{"compound": "V2CuPd5", "space_group": "#139", "method": "DFT-r2SCAN", "computed band gap [eV]": 0.00}
{"compound": "beta-cristobalite silica", "space_group": "#122", "method": "optB88-vdW", "computed band gap [eV]": 6.13, "observed": "SiO2 (phase not stated): band gap 9.0 eV (300 K)"}
{"compound": "LaAl2In3Te6", "space_group": "#8", "method": "DFT (LDA)", "computed band gap [eV]": 0.00}
{"compound": "RbTaAs2", "space_group": "#122", "system": "at the lattice parameters of KTaAs2", "method": "DFT-HSE06", "computed band gap [eV]": 0.79}
{"compound": "ordered Sn0.25Ge0.75", "space_group": "#160", "system": "+1% biaxial strain parallel to (0001)", "method": "optB88-vdW", "computed band gap [eV]": 0.00}
{"compound": "NaC2N2Br", "space_group": "#12", "method": "M08-HX", "computed band gap [eV]": 8.75}
{"compound": "AgIrS2", "space_group": "#164", "method": "DFT (LDA)", "computed band gap [eV]": 0.21}
{"compound": "B19 WIr", "space_group": "Pmma", "system": "-1.5% biaxial strain in the (100) plane", "method": "DFT-HSE06", "computed band gap [eV]": 0.00}